Simulation summary

| crystal | space group | system | method | remark | result |
|---|---|---|---|---|---|
| NiV8 | I4/mmm | - | LDA | - | theoretical bandgap 0.00 eV |
| ScInZnSe3 | P21/m | (100) surface, 14.6 Å film | PBEsol | - | γ_surf 0.33 J/m2 |
| OsRuSiTi | F-43m | - | HSE06 | - | theoretical maximum bandgap in the neighbourhood of the Fermi energy 0.822 eV; theoretical electronic gap between occupied and empty levels 0.822 eV |
| CHf2Se(11-20) | R3m | d_slab = 10.1 Å | r2SCAN | - | nearest-neighbor distance averaged over all atoms 2.324 angstrom; extent of the slab's atomic coordinates along the surface normal 9.423 angstrom; shortest interatomic distance 2.122 angstrom |
| Co3Fe2Mn(110) | P4/mmm | d_slab = 8.0 Å | HSE06 | - | theoretical bandgap 0.00 eV |
| In4PtSr | Cmcm | - | PET-OMat-S (machine-learned potential) | - | mean atomic volume 25.3 A^3/atom |
| Cd3Te8Zn5 | Pmm2 | - | PBEsol | - | theoretical maximum bandgap in the neighbourhood of the Fermi energy 0.890 eV; theoretical electronic gap between occupied and empty levels 0.890 eV |
| Au2InPd(100) | I-4m2 | d_slab = 10.3 Å | OFR2 | - | work function 4.60 eV |
| CdO3Zn2 | Cmc2_1 | - | HSE06@PBE | - | theoretical bandgap 1.87 eV |
| As3Ge3Sc10 | P-62m | neutral Ge antisite on the As site (Ge_{As}), 32-atom supercell, elemental reference states | r2SCAN | - | ΔE_f 0.81 eV |
| AsNa2Tl(010) | P2_1/m | d_slab = 9.1 Å | r2SCAN | - | ionisation energy 3.34 eV |
| gamma-lithium orthothiophosphate | - | substitutional I impurity at the S site (I_{S}) (site 2 of 3), 1 in every 16 substituted | rMS-RPBEl | doubtful: it includes the strain energy of another functional's geometry | substitutional energy 1.49 eV |
| In3NiRh2(10-10) | P-3m1 | d_slab = 7.8 Å | PBEsol | - | density of electronic states g(E) within roughly 0.2 eV on either side of the Fermi level 0.519 states/eV per atom |
| NiPPd | P4/nmm | - | PBEsol | - | lowest q = 0 optical phonon frequency ν_opt (minus sign if imaginary) 61.19 cm⁻¹ |
| AlLuMgO4(11-20) | R3m | d_slab = 6.7 Å | r2SCAN+D3(BJ) | - | theoretical bandgap 3.95 eV |
| Sc2Ni6Si | - | (100) film, about 8 Å thick (on the ordered crystal's own axes), with Co for the outermost Ni | PBEsol | - | density of electronic states g(E) within roughly 0.2 eV on either side of the Fermi level 1.040 states/eV per atom; spin polarisation near the Fermi level -41.87 %; max. atomic spin moment m_s 0.962 μ_B |